Heusler SnHfPd₂ (Fm-3m) was studied in r²SCAN, where its mean atomic volume equals 17.6 A^3/atom.
Within the study of doping limits (r2SCAN, against HSE06's band edges), ordered Ba₀.₅Ca₀.₅O₂ (C2/m) is found to have an n-type doping limit below the CBM of 2.70 eV.
TiTa2Ru8Al7 (Cmmm) was studied in r²SCAN, where its heat of formation equals -0.82 eV per atom.
MgSr₂N₂ (I4/m) was studied in HSE06, where its calculated energy gap equals 0.09 eV.